Computed values

transition-state theory on CCSD(T)//PBE0-D3(BJ) gives the gas-phase reaction AuMe3(PMe3) + H2O → AuMe2(OH)(PMe3) + CH4 (remark: not checked against measurements; the barrier from the reactants' complex may be much higher) a log10(k′/s⁻¹), with k′ the pseudo-first-order rate constant at 100 Pa co-reactant and 200 °C of -12.9, a log10(k′/s⁻¹), with k′ the pseudo-first-order rate constant at 100 Pa co-reactant and 300 °C of -10.2 and a log10(k′/s⁻¹), with k′ the pseudo-first-order rate constant at 100 Pa co-reactant and 400 °C of -8.2.